monoclinic hafnium(IV) oxide [No. 14], Hf self-interstitial, in its lowest form at each charge by HSE (remark: not checked against measurements) -> change in charged-state formation energy at E_F = VBM, q = +2, hydrostatic ΔV/V = -1.5% 287 meV, change in charged-state formation energy at E_F = VBM, q = +2, hydrostatic ΔV/V = +1.5% -320 meV, ΔE_form (-2% biaxial strain, (001) plane, q = +2, E_F at VBM) 258 meV, strain-induced shift in formation energy for charge state q = +2 with E_F at the valence band maximum, uniaxial stress along [100], ε = -1% 6 meV, strain-induced shift in formation energy for charge state q = +2 with E_F at the valence band maximum, uniaxial stress along [100], ε = +1% -19 meV
SiO2(101) (α-cristobalite, OSiMe3: 2.4 nm⁻², OH: 2.4 nm⁻²), reacted 3-hexyne (turned into C7H13 (with CH3 from the slab, on Si)), coverage 0.61 per nm² by r²SCAN on r²SCAN+rVV10 geometries (remark: one of several forms of this termination; other products may be lower) -> ΔVL on adsorption with respect to the adsorbate-free substrate -0.01 eV
aqueous Si–H oxidation of SiF3-H with H2O2 as the oxidant, 3 further explicit waters, etchant at 1 mol/L, multistep oxidation by ωB97M-V/SMD//B3LYP-D4 (remark: this method missed its lab check) -> Gibbs free energy barrier at 25 °C (largest rise from the reactants or any preceding minimum) 77.4 kJ/mol, log10 of the reaction rate per bond in 1/s from the Eyring equation at 25 °C with 1 M etchant -0.8, decimal logarithm of the second-order Eyring rate coefficient per bond in dm³ mol⁻¹ s⁻¹ at 25 °C and infinite dilution -0.8
amorphous WO3, OH coverage 4.1 nm⁻² (native WOx model), reaction O-H* + Hf(MeCp)2Me(OMe) → O-Hf(MeCp)2(OMe)* + CH4 (Hf(MeCp)2Me(OMe) = methoxo(methyl)bis(methylcyclopentadienyl)hafnium), 1.46 nm² cell by optB88-vdW//r²SCAN+rVV10 (remark: not checked against measurements; one patch of a glass that a learned potential made) -> energy of the adsorbed products relative to the separated reactants -3.50 eV, energy of the separated products relative to the separated reactants -3.19 eV, byproduct desorption energy, E_des 0.32 eV
the aqueous equilibrium [Al(C2H6O7P2)(H2O)5]⁺ ⇌ [Al(C2H5O7P2)(H2O)4] + H2O + H⁺, ligand, in any protonation state: 1-hydroxyethane-1,1-diphosphonate by PBE0-D3(BJ)/SMD//B3LYP-D4 with 12 explicit outer waters (remark: the same calculation in ωB97M-V/SMD missed its lab check; the method's mean absolute error on like measurements is 2.2 log units) -> acid dissociation exponent at 25 °C -1.2
amorphous Al2O3 with 7.2 OH/nm², MoO2Cl2 adsorbed on a full inhibitor layer of 1,2-ethanedithiol (bound by ethanedithiol + OH* → C2H5S2* + H2O; 2.7 per nm²), 1.11 nm² cell by ωB97M-V//r²SCAN+rVV10 (remark: not checked against measurements; includes a rearrangement of the surface; one patch of a glass that a learned potential made; the slab has a lower form) -> molecular adsorption energy, E(surface + molecule) − E(surface) − E(molecule) -1.11 eV
CHCCH* on Cu(111) by r²SCAN+rVV10//rev-vdW-DF2 (remark: the same calculation in rev-vdW-DF2 missed its lab check) -> E_form using CH4 gas and H2 gas as references 5.35 eV
isolated neutral Y–Rh atom pair, lowest electronic state found, spin-unrestricted by scalar-relativistic ωB97M-V (remark: unlike r2SCAN's) -> net unpaired electron count at an internuclear distance of 0.5 Å 0.00, net unpaired electron count at an internuclear distance of 0.6 Å 0.00, net unpaired electron count at an internuclear distance of 0.7 Å 0.00
β-trisilicon tetranitride, Ag atom occupying a Si lattice site, in its lowest form at each charge by DD-r²SCAN (remark: the supercell may bias an open shell's anisotropy; not checked against measurements) -> algebraically smallest eigenvalue of P_ij, the elastic dipole tensor, in the -1 charge state with E_F at the valence-band edge (positive if the crystal expands) 13.2 eV, second-largest principal value of the elastic dipole tensor P_ij at q = -1 with the Fermi level at the valence band edge (positive sign for expansion) 21.1 eV, most positive principal value of the elastic dipole tensor for charge state -1, Fermi level pinned at the VBM (positive for an expansive defect) 29.4 eV
Si–Ge bond cleavage in SiF3-GeH3 (a cluster model of SiGe) by F⁻ in aqueous solution, 3 further explicit waters, etchant at 1 mol/L, an alternative to the lowest path found, associative path by r²SCAN-D4/SMD//B3LYP-D4 (remark: this method missed its lab check; rough, as a constrained structure stands in for a saddle; ωB97M-V's barriers for Ge and SiGe are far above those from measured etch rates) -> Gibbs free energy barrier at 25 °C (largest rise from the reactants or any preceding minimum) 45.3 kJ/mol
decomposition of chemisorbed or physisorbed CHNH to surface-bound CNH and H on Co/Si-terminated CoSi(100) by harmonic transition-state theory on r²SCAN+rVV10//rev-vdW-DF2 (remark: the same calculation in rev-vdW-DF2 missed its lab check on barriers; the slab's lower magnetic state isn't used) -> log₁₀ of the forward rate constant k_f (s⁻¹) at 200 °C 5.9, log₁₀ of the forward rate constant k_f (s⁻¹) at 300 °C 7.5, log₁₀ of the forward rate constant k_f (s⁻¹) at 400 °C 8.6, log10 k_b (s⁻¹ per site, unit coverages) at 300 °C 6.7
gas-phase ion-pair formation e⁻ + SiMe3(NHtBu) → SiMe3⁻ + NHtBu⁺ (rearranged) + e⁻ by PBE0-D3(BJ)//ωB97X-D3(BJ) (remark: not checked against measurements) -> thermochemical threshold E_th(0 K) 8.37 eV
the Σ9 (552)/(-1-12)[1-10] asymmetric tilt grain boundary in bcc Nb by LAK + Landauer transport (remark: the same calculation in r2SCAN missed its lab check) -> areal resistance 0.574 fΩ m², average reflection probability R for electrons incident from the (552) grain 51.2 %, average reflection probability R for electrons incident from the (-1-12) grain 51.8 %, ballistic Landauer conductance per unit area 0.8970 ×10¹⁵ S/m²
bare, unpassivated amorphous InGaZnO4, Ti atom (bonded to 4 N, and to O of the surface) of intact adsorbed Ti(NMe2)4, coverage 0.86 per nm² by HSE06 ΔSCF on r²SCAN+rVV10 geometries (remark: its lab check passed, but had no case like this; one small patch, and a learned potential made the glass; its calibration, in a metal, may not carry over; at best metastable, as a reacted form is lower; less sure for a transition metal in a compound) -> E_B(Ti 2p3/2) (adsorbate-free surface E_vac = 0, calibrated to one experimental line) 462.17 eV
BC on the Si-terminated PtSi(011) surface (axes b < a < c) by rev-vdW-DF2 (remark: the surface itself rearranges) -> net adsorbate charge (Bader partitioning of the electron density) -1.12 e, work function change upon adsorption at one adsorbate per 1.58 nm² -0.07 eV, highest harmonic wavenumber of the adsorbate 1273 1/cm
gas-phase dissociative electron attachment e⁻ + SiF2(NEt2) → SiF2 + NEt2⁻ by ωB97M-V//ωB97X-D3(BJ) (remark: not checked against measurements) -> thermochemical threshold E_th(0 K) 1.16 eV
pristine Ru(0001), reaction Ru(tmm)(CO)3 → Ru(tmm)(CO)2* + CO* (Ru(tmm)(CO)3 = tricarbonyl(trimethylenemethane)ruthenium) at a full inhibitor layer of benzaldehyde (bound by benzaldehyde → C7H5O* + ½ H2; 2.5 per nm²), 1.57 nm² cell by optB88-vdW//r²SCAN+rVV10 (remark: not checked against measurements; from a constrained structure, not a true saddle; other bonds change too; the inhibitors move aside, over an unknown barrier; the top may be a constrained point on the way into the layer) -> apparent barrier (transition state vs. separated reactants) 1.91 eV, increase in TS energy caused by the inhibitor, relative to the uninhibited surface, each at its best site 5.06 eV
isolated neutral Mg–Si atom pair, lowest electronic state found, head-on collision, by centre-of-mass energy by scalar-relativistic PBE0 (remark: not checked against measurements) -> minimum approach distance at an energy of 1000 eV 0.3658 Å, minimum approach distance at an energy of 3000 eV 0.225 Å
Ti(NH2)(HI)* formation from Ti(NH3)I* on N/Ti-terminated TiN(100) by harmonic transition-state theory on RPBE//rev-vdW-DF2 (remark: the barrier may be too low, as DFT didn't follow the whole path) -> log₁₀ of the forward rate constant k_f (s⁻¹) at 200 °C -7.6, log₁₀ of the forward rate constant k_f (s⁻¹) at 300 °C -3.9, log₁₀ of the forward rate constant k_f (s⁻¹) at 400 °C -1.2, log10(k_−1/s⁻¹), reverse step, T = 300 °C 6.6
H-terminated Si0.5Ge0.5(100)-(2×1) with one H per dimer atom, etch step (*Ge)2(*GeH)SiF + HF(g) → (*Ge)(*GeH)SiF2 + *GeH (HF breaking the Si-Ge back bond), at the Si that starts bonded to F at 1.61, Ge at 2.38, Ge at 2.39 and Ge at 2.45 Å, whose 2.39 Å bond breaks, 1.22 nm² cell by RPBE//r²SCAN+rVV10 (remark: not checked against measurements; one random arrangement of the alloy) -> initial-state adsorption energy E_ad (negative for binding) -0.06 eV, energy of the product state with respect to the non-interacting reactants -0.36 eV
gas-phase reaction Ta(SiH3)F4 → TaF4 + SiH3 by r²SCAN-D4//PBE0-D3(BJ) (remark: not checked against measurements) -> bond dissociation enthalpy (BDE) at 298 K 214.7 kJ/mol
otherwise Cl-terminated Ge(001)-(2×1), reaction PH3(g) → PH2* + H* (dissociative adsorption) at the two atoms of one dimer (bare Ge and bare Ge), 2.56 nm² cell by HSE06-D3(BJ)//r²SCAN+rVV10 (remark: not checked against measurements) -> pre-reaction adsorption energy, negative when bound -1.61 eV, overall reaction energy, from the separated reactants to the product -1.83 eV
PtAl [No. 198], free-standing (100) slab, 2.93 nm thick,, 24 atomic layers, both faces Al/Pt-terminated and cut 0.92 Å above the next Al/Pt layer by PBEsol on rescaled r²SCAN geometries -> N(E_F) 0.126 states/(eV atom)
Ru2Al3 [No. 139], Ni atom occupying an Al lattice site, the 4e Al site by r²SCAN (remark: not checked against measurements; it's magnetic in only some functionals) -> defect formation energy relative to the lowest-energy Ni site at the Ru-rich limit where a native defect becomes spontaneous 0.00 eV, defect formation energy relative to the lowest-energy Ni site at the Al-rich limit where a native defect becomes spontaneous 2.80 eV, ΔE_f relative to the most stable Ni site (midpoint chemical potentials) 1.02 eV